Li4HgP2 in No. 166 was studied in GAM, where its mean high-frequency relative permittivity equals 6.017 and its long-wavelength refractive index n_∞ averaged over polarisation directions equals 2.453.
NaLa2TaS6 in P21/c was studied in DFT (PBEsol) (remark: doubtful), where its mean high-frequency relative permittivity equals 9.017 and its long-wavelength refractive index n_∞ averaged over polarisation directions equals 3.003.
Rb4HI3 in No. 65 was studied in DFT (PBEsol), where its mean high-frequency relative permittivity equals 2.890 and its long-wavelength refractive index n_∞ averaged over polarisation directions equals 1.700.
CsKTa2O6 in Fm-3m was studied in DFT (PBEsol), where its mean high-frequency relative permittivity equals 5.974, its long-wavelength refractive index n_∞ averaged over polarisation directions equals 2.444 and its extraordinary minus ordinary refractive index equals 0.000.